Calculated properties

- AlCu2S3SeTl (P1): PET-OMAD-S+D3(BJ) (machine-learned potential) cell volume per atom 20 Å³/atom
- SSc2Se2 (Immm): PET-MAD-S 1.6+D3(BJ) (machine-learned potential) compression modulus 54 GPa
- CsHSe (P21/m): MACE-MPA-0 (machine-learned potential) (remark: doubtful: it relaxed to a cell whose proportions differ from the given one's by over 8%; without LO-TO splitting) highest optical phonon frequency at Γ 2277 cm^-1
- Al3In3P2Sb4 (P3m1): HISS theoretical minimum direct band gap 0.486 eV
- AuHNaPS4 (P1): DFT (r2SCAN) ρ 3.374 g/cc, avg. NN distance r_NN 1.983 Å, lattice constant a 6.211 Å, lattice parameter b 6.283 Å, c-axis lattice parameter 6.364 Å, mean interatomic distance between gold and its 2 nearest neighbouring atoms 2.301 Å
- Ga2PSb (R3m), -1.2% biaxial strain in the (0001) plane: DFT (r2SCAN) ΔE vs. the undeformed cell 3.329 meV atom⁻¹, average in-plane normal stress (+ tensile, − compressive) -1.855 GPa
- HfPbSe3Te (P3m1), +2.4% (0001) biaxial strain: DFT (LDA) density of states within about 0.2 eV of the Fermi energy 0.249 states/eV per atom
- ordered In0.875Al0.125P (R3m): DFT (PBEsol) compression modulus 69 GPa
- In2SnPb (I-4m2), +2% uniaxial strain along [010], other dimensions held: DFT (PBEsol) density of states within about 0.2 eV of the Fermi energy 0.533 states/eV per atom
- Al2CuLiS4 (I-4): PET-MAD-S 1.6 (machine-learned potential) modulus of rigidity (Hill average) 29.99 GPa, VRH Young's modulus 77.79 GPa, C11 87.68 GPa, C12 48.52 GPa, C13 53.08 GPa, C33 90.26 GPa
- ordered WS0.25Se1.75 (P3m1): SOGGA11 (remark: doubtful: it includes the strain energy of another functional's geometry) formation energy from the elements -0.3 eV per atom
- Cu2Se5Sr2Zr (C2/m): hybrid DFT (HSE06) theoretical electronic band gap 0.7 eV
- SrPb3O4 (Pm): rVV10 largest normal-mode wavenumber at the simulation cell's Brillouin-zone center 348.0 cm^-1
- NbPt2Cu (Pmmm): hybrid DFT (HSE06) theoretical electronic band gap 0.0 eV
- Ba2CuHg (R3m): HISS (remark: without LO-TO splitting) highest optical phonon frequency at Γ 122 cm^-1
- H4PtRb2 (I4/mmm): DFT (PBEsol) theoretical electronic band gap 2.5 eV
- Ag3SbTe4 (I-42m): MACE-MPA-0 (machine-learned potential) (remark: without LO-TO splitting) highest optical phonon frequency at Γ 157 cm^-1
- Ra2ZrSnO6 (Fm-3m): DFT (PBEsol) formation energy from the elements -2.8 eV per atom
- PtTa4 (R-3m): r2SCAN+SOC density of states within about 0.2 eV of the Fermi energy 0.944 states/eV per atom
- SrPdCuZn (R3m): hybrid DFT (HSE06) formation energy from the elements -0.5 eV per atom
- GeMn2Pt (P4/mmm), -2.4% axial strain in the [100] direction: HSE12 cell volume per atom 16 Å³/atom
- BiGaGe (R-3m): DFT (PBEsol) cell volume per atom 29 Å³/atom
- Cl5FPb2 (I4mm): DFT (PBEsol) cell volume per atom 34 Å³/atom
- MgCd2Zn3O6 (R3): DFT (PBEsol) frequency of the lowest Γ-point optical mode (negative values denote imaginary frequencies) 61.36 cm^-1